| formula | symmetry | system | functional | remark | result |
|---|---|---|---|---|---|
| Ca2(Se2O5)(SeO3) | P-1, #2 | - | DFT-r2SCAN | - | enthalpy of formation -1.76 eV/atom |
| Ti4GeN2 | Cmcm, #63 | - | DFT-r2SCAN | - | theoretical density 5.63 g/cm^3; formation energy with respect to competing phases 46 meV per atom; atomisation energy per atom 6.01 eV/atom; total density of states (TDOS) at E_F 0.46 per eV per atom |
| Pr7UN8 | Fm-3m | neutral N vacancy | r2SCAN+rVV10 | 4f moments left out | M_tot(with vacancy) − M_tot(pristine) -1.14 μB |
| CuPtSbS2 | Cmc21, #36 | - | r2SCAN+rVV10 | - | bulk elastic modulus 110 GPa |
| Pd5PbSi(112) surface | P4/mmm, #123 | - | DFT-r2SCAN | - | work function 4.65 eV |
| RuPS | P21/c | - | DFT-HSE06 | - | calculated band gap E_g 1.25 eV |
| TbFe8Al4(110) surface | I4/mmm, #139 | - | DFT-r2SCAN | - | specific surface energy 1.98 J m⁻² |
| Sn3Se4(0001) surface | R-3m, #166 | - | the study of adsorption in HSE06+D4 (starting from r2SCAN's structures) | - | E_ads of CO (HSE06+D4) -0.10 eV |
| Ba2ErBiO6 | C2/m | - | DFT-HSE06 | 4f moments left out | net spin moment 0.00 μB/atom |
| BaTl2Sb(112) surface | P4/mmm, #123 | - | r2SCAN+rVV10 | - | specific surface energy 0.44 J m⁻² |
| Ga2Se5 | C2/m, #12 | - | optB86b-vdW | - | enthalpy of formation -0.39 eV/atom |
| double perovskite Sr2CaUO6(010) surface | - | - | DFT-r2SCAN | - | specific surface energy 1.12 J m⁻² |